Calculated properties

K/Ta co-substituted Sr3Ti2O7 (Ruddlesden-Popper phase, 2 K replacing Sr and 2 Ta replacing Ti in 2 f.u.), lowest arrangement found, stress-free, space group C2, the ideal Ruddlesden-Popper cell's axes a ≤ b, single domain at 0 K and fixed strain; DFT (LDA) (remark: the same calculation in r2SCAN+rVV10 missed its lab check; a very soft mode makes the permittivity uncertain along one axis); mean static relative permittivity: 68.3; ε_a(0): 94.9; static permittivity ε_b: 95.3; static permittivity parallel to the c axis: 14.8
Sr3Ti2O7 in the Ruddlesden-Popper structure, (001) film clamped to the lattice of SrVO3, space group Ccce, the ideal Ruddlesden-Popper cell's axes a ≤ b, single domain at 0 K and fixed strain; DFT (LDA) (remark: the same calculation in r2SCAN+rVV10 missed its lab check); mean static relative permittivity: 53.6; static dielectric constant ε_s normal to the film plane: 31.6; ε_a(0): 64.6; static permittivity ε_b: 64.6; static permittivity parallel to the c axis: 31.6
Hf0.5Zr0.5O2, tetragonal, S.G. P42/nmc, 12.5% of cation sites occupied by Ti, clamped to the polar phase's (111) plane at 0% biaxial strain, in its own lowest orientation, one quasi-random Hf14Zr14Ti4O64 cell; DFT (PBEsol) (remark: the same calculation in r2SCAN+rVV10 missed its lab check; the tetragonal cell is distorted, and is tetragonal only on average); direction-averaged clamped-strain static permittivity: 69.8; out-of-plane static dielectric constant (constant strain, fourfold axis ~55° from the surface normal): 97.9; lowest principal static dielectric constant at constant strain: 20.7; intermediate principal value of the clamped static dielectric tensor: 47.5; largest principal static dielectric constant at fixed strain: 141.3
tetragonal (P42/nmc) phase of HfO2 doped with Al on 6.25% of cation sites, with 1.56% of the O sites vacant for charge compensation, clamped to the polar phase's (001) plane at +2% biaxial strain, in its own lowest orientation, one quasi-random Hf30Al2O63 cell; r²SCAN+rVV10 (remark: this method missed its lab check; the tetragonal cell is distorted, and is tetragonal only on average); direction-averaged clamped-strain static permittivity: 30.0; zero-frequency out-of-plane permittivity, strain-clamped, with in-plane fourfold axis: 34.5; lowest principal static dielectric constant at constant strain: 19.5; intermediate principal value of the clamped static dielectric tensor: 34.5; largest principal static dielectric constant at fixed strain: 35.9
perovskite SrTiO3 with 2 substitutional Gd_Sr and 1 V_Sr in 4 formula units, lowest arrangement found, stress-free, space group Pm, pseudocubic axes a ≤ b ≤ c, single domain at 0 K and fixed strain; DFT (LDA) (remark: the same calculation in r2SCAN+rVV10 missed its lab check; the cell is polar, so this may be a frozen ferroelectric's response; omits the quantum motion that keeps real SrTiO3 non-polar); mean static relative permittivity: 52.7; ε_a(0): 51.7; static permittivity ε_b: 36.5; static permittivity parallel to the c axis: 70.0
Cr-substituted polar orthorhombic HfO2 with Cr on 12.5% of cation sites and 3.12% of the O sites vacant to compensate it, stress-free, one quasi-random Hf28Cr4O62 cell; hybrid DFT (HSE06); direction-averaged clamped-strain static permittivity: 20.7; static relative permittivity ε_r along the long axis a at constant strain: 19.1; ε_22^S (static): 20.9; clamped static relative permittivity along the polar axis c: 22.1
Lu-substituted polar orthorhombic ZrO2 with Lu on 12.5% of cation sites and 3.12% of the O sites vacant to compensate it, stress-free, one quasi-random Zr28Lu4O62 cell; r²SCAN+rVV10; direction-averaged clamped-strain static permittivity: 29.7; static relative permittivity ε_r along the long axis a at constant strain: 22.3; ε_22^S (static): 26.5; clamped static relative permittivity along the polar axis c: 40.3
perovskite SrTiO3 with 5 Sn for Ti in 8 formula units, one quasi-random cell, stress-free, space group P1, pseudocubic axes a ≤ b ≤ c, single domain at 0 K and fixed strain; DFT (LDA) (remark: the same calculation in r2SCAN+rVV10 missed its lab check; the cell is polar, so this may be a frozen ferroelectric's response; omits the quantum motion that keeps real SrTiO3 non-polar); mean static relative permittivity: 36.3; ε_a(0): 41.1; static permittivity ε_b: 41.8; static permittivity parallel to the c axis: 25.9
Sm-substituted polar orthorhombic ZrO2 with Sm on 6.25% of cation sites and 1.56% of the O sites vacant to compensate it, stress-free, one quasi-random Zr30Sm2O63 cell; DFT (r2SCAN); direction-averaged clamped-strain static permittivity: 26.5; static relative permittivity ε_r along the long axis a at constant strain: 22.0; ε_22^S (static): 27.9; clamped static relative permittivity along the polar axis c: 29.5
perovskite SrTiO3, (111) film clamped to the lattice of SrNbO3, space group Cc, pseudocubic axes a ≤ b ≤ c, single domain at 0 K and fixed strain; DFT (PBEsol) (remark: the same calculation in r2SCAN+rVV10 missed its lab check; the cell is polar, so this may be a frozen ferroelectric's response; omits the quantum motion that keeps real SrTiO3 non-polar); mean static relative permittivity: 85.5; static dielectric constant ε_s normal to the film plane: 60.1; ε_a(0): 56.8; static permittivity ε_b: 98.3; static permittivity parallel to the c axis: 101
Mg-substituted m-phase Hf0.5Zr0.5O2 (P21/c) with a Mg cation fraction of 3.12% and a compensating O-vacancy fraction of 1.56%, clamped to the polar phase's (111) plane at +3% biaxial strain, in its own lowest orientation, one quasi-random Zr16Hf15MgO63 cell; DFT (r2SCAN) (remark: not checked against measurements); direction-averaged clamped-strain static permittivity: 20.1; strain-clamped static relative permittivity normal to the film, long axis at about 55° and twofold axis at about 55° to the normal, which lies in the obtuse angle: 20.5; ε_∞ (mean): 4.75; lowest principal static dielectric constant at constant strain: 16.4; intermediate principal value of the clamped static dielectric tensor: 21.1; largest principal static dielectric constant at fixed strain: 22.8
tetragonal (P42/nmc) HfO2 with N on 3.12% of the anion sites and F on 3.12% of the anion sites, stress-free, Hf32O60N2F2 cell; DFT (LDA) (remark: the same calculation in r2SCAN+rVV10 missed its lab check; the tetragonal cell is distorted, and is tetragonal only on average); direction-averaged clamped-strain static permittivity: 28.1; lowest principal static dielectric constant at constant strain: 20.2; intermediate principal value of the clamped static dielectric tensor: 31.3; largest principal static dielectric constant at fixed strain: 32.8
tetragonal P42/nmc phase of HfO2 with La (6.25% of cation sites) and Sc (6.25% of cation sites), charge-balanced by vacancies on 3.12% of the O sublattice, stress-free, one quasi-random Hf28La2Sc2O62 cell; DFT (LDA) (remark: the same calculation in r2SCAN+rVV10 missed its lab check; the tetragonal cell is distorted, and is tetragonal only on average); direction-averaged clamped-strain static permittivity: 34.2; lowest principal static dielectric constant at constant strain: 25.1; intermediate principal value of the clamped static dielectric tensor: 30.7; largest principal static dielectric constant at fixed strain: 46.7
HfO2, tetragonal, S.G. P42/nmc, 6.25% of cation sites occupied by Ti, clamped to the polar phase's (001) plane at -1% biaxial strain, in its own lowest orientation, one quasi-random Hf30Ti2O64 cell; DFT (PBEsol) (remark: the same calculation in r2SCAN+rVV10 missed its lab check; the tetragonal cell is distorted, and is tetragonal only on average); direction-averaged clamped-strain static permittivity: 27.9; zero-frequency out-of-plane permittivity, strain-clamped, with in-plane fourfold axis: 31.7; lowest principal static dielectric constant at constant strain: 20.4; intermediate principal value of the clamped static dielectric tensor: 30.4; largest principal static dielectric constant at fixed strain: 33.0
polar orthorhombic (Pca21) HfO2 with Ti on 3.12% of the cation sites, stress-free, one quasi-random Hf31TiO64 cell; r²SCAN+rVV10; direction-averaged clamped-strain static permittivity: 22.0; static relative permittivity ε_r along the long axis a at constant strain: 19.6; ε_22^S (static): 24.0; clamped static relative permittivity along the polar axis c: 22.4
Ca-substituted Ruddlesden-Popper Sr4Ti3O10 (4 Ca on Sr sites per 2 f.u.), lowest arrangement found, stress-free, space group Aea2, the ideal Ruddlesden-Popper cell's axes a ≤ b, single domain at 0 K and fixed strain; DFT (PBEsol) (remark: the same calculation in r2SCAN+rVV10 missed its lab check; the Ruddlesden-Popper cell can't hold tilts that may lower it; the cell is polar, so this may be a frozen ferroelectric's response); mean static relative permittivity: 98.1; ε_a(0): 128; static permittivity ε_b: 128; static permittivity parallel to the c axis: 38.7
Hf0.5Zr0.5O2, tetragonal, S.G. P42/nmc, 12.5% of cation sites occupied by Si, stress-free, one quasi-random Hf14Zr14Si4O64 cell; r²SCAN+rVV10 (remark: this method missed its lab check; the tetragonal cell is distorted, and is tetragonal only on average; the cell is held, and may deform if free); direction-averaged clamped-strain static permittivity: 29.3; lowest principal static dielectric constant at constant strain: 19.5; intermediate principal value of the clamped static dielectric tensor: 32.5; largest principal static dielectric constant at fixed strain: 35.9
tetragonal P42/nmc phase of Hf0.5Zr0.5O2 with Y (6.25% of cation sites) and Sc (6.25% of cation sites), charge-balanced by vacancies on 3.12% of the O sublattice, stress-free, one quasi-random Hf14Zr14Y2Sc2O62 cell; DFT (LDA) (remark: the same calculation in r2SCAN+rVV10 missed its lab check); direction-averaged clamped-strain static permittivity: 31.9; lowest principal static dielectric constant at constant strain: 22.7; intermediate principal value of the clamped static dielectric tensor: 34.7; largest principal static dielectric constant at fixed strain: 38.4
ZrO2:Ti (Pca2₁, Ti on 6.25% of cation sites), (001) film at -2% biaxial strain, one quasi-random Zr30Ti2O64 cell; DFT (LDA) (remark: not checked against measurements); direction-averaged clamped-strain static permittivity: 24.6; static dielectric constant normal to the film at fixed strain: 26.2; ε_∞ (mean): 5.65; static relative permittivity ε_r along the long axis a at constant strain: 21.2; ε_22^S (static): 26.3; clamped static relative permittivity along the polar axis c: 26.2
m-HfO2 (space group P21/c) with substitutional La at 3.12% and Gd at 3.12% of cation sites plus charge-compensating vacancies at 1.56% of O sites, stress-free, one quasi-random Hf30LaGdO63 cell; hybrid DFT (HSE06); direction-averaged clamped-strain static permittivity: 17.6; lowest principal static dielectric constant at constant strain: 15.1; intermediate principal value of the clamped static dielectric tensor: 18.3; largest principal static dielectric constant at fixed strain: 19.3
polar orthorhombic (Pca21) ZrO2 with La on 12.5% of the cation sites and Ta on 12.5% of the cation sites, stress-free, one quasi-random Zr24La4Ta4O64 cell; DFT (r2SCAN) (remark: the polar phase is strongly distorted); direction-averaged clamped-strain static permittivity: 38.1; static relative permittivity ε_r along the long axis a at constant strain: 23.6; ε_22^S (static): 39.6; clamped static relative permittivity along the polar axis c: 51.0
a (001) superlattice of rutile TiO2 and HfO2, 3 and 1 cation planes in turn, stress-free, space group Imma, the ideal rutile cell's axes a ≤ b, single domain at 0 K and fixed strain; DFT (PBEsol) (remark: the same calculation in r2SCAN+rVV10 missed its lab check; undoped rutile TiO2 comes out much too soft); mean static relative permittivity: 151; ε_⊥(ω = 0) normal to the layers: 314; ε_a(0): 68.9; static permittivity ε_b: 68.9; static permittivity parallel to the c axis: 314
Tm-substituted m-phase ZrO2 (P21/c) with a Tm cation fraction of 18.8% and a compensating O-vacancy fraction of 4.69%, stress-free, one quasi-random Zr26Tm6O61 cell; DFT (LDA) (remark: the monoclinic phase is strongly distorted); direction-averaged clamped-strain static permittivity: 19.6; lowest principal static dielectric constant at constant strain: 17.8; intermediate principal value of the clamped static dielectric tensor: 19.5; largest principal static dielectric constant at fixed strain: 21.4
tetragonal (P42/nmc) phase of HfO2 doped with Yb on 12.5% of cation sites, with 3.12% of the O sites vacant for charge compensation, stress-free, one quasi-random Hf28Yb4O62 cell; DFT (PBEsol) (remark: the same calculation in r2SCAN+rVV10 missed its lab check; the tetragonal cell is distorted, and is tetragonal only on average; the cell is held, and may deform if free; nearer to cubic than to tetragonal); direction-averaged clamped-strain static permittivity: 28.6; lowest principal static dielectric constant at constant strain: 25.8; intermediate principal value of the clamped static dielectric tensor: 29.0; largest principal static dielectric constant at fixed strain: 31.0